Computed values

DFT-PBEsol run on cubic FeNi2O4 in Fd-3m, (001) plane strained biaxially by -2.25%, remaining dimensions unchanged (remark: doubtful) finished: density of states N(E) averaged over approximately EF ± 0.4 eV = 0.705 states/eV per atom, strain-induced change in total energy = 15.62 meV/atom, direction-averaged in-plane stress σip (positive for tension) = -12.38 GPa
rSCAN run on cubic K2YCuI6 in Fm-3m finished: computed smallest direct gap = 2.674 eV
CHGNet 0.3.0 (machine-learned potential) run on rhombohedral Fe3TeO6 in R-3 (remark: not the ground state; doubtful: it relaxed to a cell whose proportions differ from the given one's by over 8%; without LO-TO splitting) finished: top zone-centre optical mode = 580 cm⁻¹
DFT (LDA) run on trigonal PbGe2SeTe2 in P3m1 finished: heat of formation = -0.2 eV/atom